Computed values

Calculations on barium monoferrite in P6322, No. 182 with r²SCAN+U and HSE06 (remark: has imaginary modes) yield an electronic part of the relative permittivity (ε_el) of 3.87, a refractive index of 1.97, a birefringence δ of 0.036, a normal-incidence reflectivity from ε_∞ of 0.106, an optical polarizability of 13.3 Å³ per formula unit and a highest polar LO phonon frequency of 852 1/cm.
Calculations on ordered Hg0.4Cd0.4Zn0.2Se in I-4m2, No. 119 with r²SCAN+rVV10 yield a V/N of 27.3 Å^3/atom.
Calculations on Ag3Ga2AlSe6 in I-4, No. 82 with DFT (r2SCAN) (remark: signs depend on the cell's orientation) yield an electro-optic coefficient r41 of 3.73 pm/V, an electro-optic coefficient r63 of 3.36 pm/V, an electro-optic coefficient r13 of -0.42 pm/V and an electro-optic coefficient r51 of -0.41 pm/V.
With r²SCAN+rVV10, we obtain for Th(NO3)2(OH)2·2H2O in C2/c, No. 15 a mean Th on-site force constant of 314 N/m, a mean N on-site force constant of 953 N/m, a mean H on-site force constant of 270 N/m and a mean O on-site force constant of 423 N/m.
With r²SCAN+U, we obtain for Ni5SnO4(BO3)2 in Pnma a specific heat at constant volume at 298 K of 0.524 J/g·K.
With r²SCAN+U and HSE06, we obtain for strontium cobalt vanadate in I41cd, No. 110 a static k value of 12.7.
With r²SCAN+rVV10, we obtain for In2TeSe2 in C2/m, No. 12 a shortest In–Se distance of 2.55 Å and a shortest In–Te distance of 2.85 Å.
Calculations on RuSeS in P213, No. 198 with DFT (r2SCAN) yield a maximum e_33 over all directions of 0.04 C/m2, a highest longitudinal piezoelectric charge constant d of 0.2 pC/N, a maximum shear piezoelectric response d_shear of 0.4 pC/N, a hydrostatic charge coefficient d_h (absolute value) of 0.0 pC/N, an effective g_33 along the optimum direction of 1.4 mV m/N and a largest electromechanical coupling k_t² of 0.0 %.
With DFT (r2SCAN), we obtain for Ce3AgGeS7 in P63, No. 173 (temp. 300 K) a wavenumber below which modes carry 50% of the heat in a polycrystal with 100 nm grains of 46 1/cm and a wavenumber below which modes carry 90% of the heat in a polycrystal with 100 nm grains of 97 1/cm.
Calculations on hole transport in Ba3YScS6 in R-3c, No. 167 with r²SCAN with spin–orbit coupling yield an absolute Seebeck coefficient S(T = 600 K) at doping level N = 1e+18 cm⁻³ of 775 μV K⁻¹, an absolute Seebeck coefficient S(T = 600 K) at doping level N = 1e+19 cm⁻³ of 576 μV K⁻¹, an absolute Seebeck coefficient S(T = 600 K) at doping level N = 1e+20 cm⁻³ of 380 μV K⁻¹ and an absolute Seebeck coefficient S(T = 600 K) at doping level N = 1e+21 cm⁻³ of 192 μV K⁻¹.
With r²SCAN with spin–orbit coupling, we obtain for hole transport in PtGeSe3 in C2/m, No. 12 (remark: The undoped crystal's own electrons and holes change the coefficient by 10 μV/K or more up to 10¹⁸ per cm³ at 900 K, and the second set's often at heavier doping and lower temperature too. Those values hang on the gap, and on giving electrons and holes the same relaxation time. r2SCAN usually makes a gap too narrow. HSE06 gives these bands a gap of 1.34 eV) a maximum S²σ/τ at 300 K of 4.2 ×10¹⁰ W/(m K² s), a maximum S²σ/τ at 600 K of 9.5 ×10¹⁰ W/(m K² s) and a maximum S²σ/τ at 900 K of 14 ×10¹⁰ W/(m K² s).
Calculations on magnesium indium selenide in R-3m, No. 166 with r²SCAN+rVV10 and r²SCAN yield a position of the strongest Raman peak of 76 1/cm, an integrated intensity of the strongest Raman line as a percentage of the total of 42, a Raman efficiency dS/dΩ of the most intense line of 4300 ×10⁻⁹ per cm per sr, a Raman efficiency (total) of 10000 ×10⁻⁹ per cm per sr and an average electronic permittivity ε_el of 6.34.
With DFT (r2SCAN), we obtain for SrWN3 in C2/m, No. 12 (temp. 600 K) a third-order force as a percentage of the second-order force for classical thermal displacements of 20, a 4ph percentage of the scattering rate of heat-carrying modes of 9 and a wave-like tunneling share of κ_L in percent of 8.
Calculations on La2AgP2O in C2/m with r²SCAN with spin–orbit coupling (remark: The undoped crystal's own electrons and holes change the coefficient by 10 μV/K or more up to 10¹⁹ per cm³ at 600 K and up to 10²⁰ at 900 K, and the second set's often at heavier doping and lower temperature too. Those values hang on the gap, and on giving electrons and holes the same relaxation time. r2SCAN usually makes a gap too narrow. HSE06 gives these bands a gap of 0.57 eV) yield an undoped Seebeck coefficient at 300 K in the density-of-states scattering model of -96 μV K⁻¹, an undoped Seebeck coefficient at 600 K in the density-of-states scattering model of 25 μV K⁻¹ and an undoped Seebeck coefficient at 900 K in the density-of-states scattering model of 56 μV K⁻¹.
With DFT (r2SCAN), we obtain for CuTi2O5 in C2/c, No. 15 (temp. 300 K) a wavenumber below which modes carry 50% of the heat in a polycrystal with 100 nm grains of 102 1/cm and a wavenumber below which modes carry 90% of the heat in a polycrystal with 100 nm grains of 322 1/cm.
With r²SCAN+rVV10 and r²SCAN, we obtain for Ba2AlGeP in P21/m, No. 11 an electron Fröhlich coupling constant of 0.793, a conduction-band polaron binding energy of 16 meV, a hole Fröhlich parameter α_h of 0.620, a binding energy of the hole polaron of 13 meV, a polaron-renormalized hole effective mass of 0.30 m_0 and a mean LO phonon frequency ω_LO of 21 meV.
Calculations on chromium(II) phosphate in P21/c, No. 14 (temp. 600 K) with r²SCAN+U yield an a-axis κ_ph within one 100 nm crystallite of 2.4 W/m·K, a κ_L along b in a single 100 nm grain of 2.4 W/m·K and a κ_L ∥ c (within one 100 nm grain) of 2.8 W/m·K.
Calculations on cesium tetrafluoroarsenate(III) in P21, No. 4 with DFT (r2SCAN) (remark: signs depend on the cell's orientation) yield a clamped-ion electro-optic coefficient r22 of 0.30 pm/V, a clamped-ion electro-optic coefficient r43 of 0.31 pm/V, a clamped-ion electro-optic coefficient r12 of -0.04 pm/V, a clamped-ion electro-optic coefficient r32 of 0.31 pm/V, a clamped-ion electro-optic coefficient r41 of 0.00 pm/V and a clamped-ion electro-optic coefficient r63 of -0.02 pm/V.
With r²SCAN+U, we obtain for Mn2CrO4 in C2/c, No. 15 a specific heat at constant volume at 298 K of 0.583 J/g·K.
Calculations on KLiO in Cmce, No. 64 with DFT (r2SCAN) yield a maximum phonon wavenumber of 702 1/cm, a highest LO phonon frequency at Γ of 694 1/cm, a phonon band centre of 303 1/cm, a Debye characteristic temperature from the first moment of the phonon spectrum of 581 K, a width of the widest forbidden frequency range between phonon bands of 37 1/cm and a zero-point energy correction of 56.3 meV/atom.
Calculations on Ba3Mg2As4 in C2/m, No. 12 with r²SCAN+rVV10 yield a r.m.s. amplitude of vibration of barium parallel to the a axis at 298 K of 0.104 Å, a u_rms(Ba) along b at 298 K of 0.106 Å, an rms displacement of Ba along c at 298 K of 0.107 Å, a r.m.s. amplitude of vibration of magnesium parallel to the a axis at 298 K of 0.101 Å, a u_rms(Mg) along b at 298 K of 0.100 Å and an rms displacement of Mg along c at 298 K of 0.106 Å.
With DFT (r2SCAN), we obtain for TbNiIn in P-62m, No. 189 a centroid of the Tb-projected phonon DOS of 94 1/cm, a centroid of the Ni-projected phonon DOS of 136 1/cm and a centroid of the In-projected phonon DOS of 117 1/cm.
With HSE06 with spin–orbit coupling, we obtain for CB electrons in Sc2SnTe4 in C2/m, No. 12 a maximum S²σ/τ at 300 K of 13 ×10¹⁰ W/(m K² s), a maximum S²σ/τ at 600 K of 33 ×10¹⁰ W/(m K² s) and a maximum S²σ/τ at 900 K of 53 ×10¹⁰ W/(m K² s).
Calculations on CB electrons in C9H7NaO7 in P-1, No. 2 with r²SCAN with spin–orbit coupling (remark: The electrons are so heavy that they may hop rather than move in bands, which the calculation assumes) yield an absolute Seebeck coefficient S(T = 600 K) at doping level N = 1e+18 cm⁻³ of -752 μV K⁻¹, an absolute Seebeck coefficient S(T = 600 K) at doping level N = 1e+19 cm⁻³ of -553 μV K⁻¹, an absolute Seebeck coefficient S(T = 600 K) at doping level N = 1e+20 cm⁻³ of -354 μV K⁻¹ and an absolute Seebeck coefficient S(T = 600 K) at doping level N = 1e+21 cm⁻³ of -147 μV K⁻¹.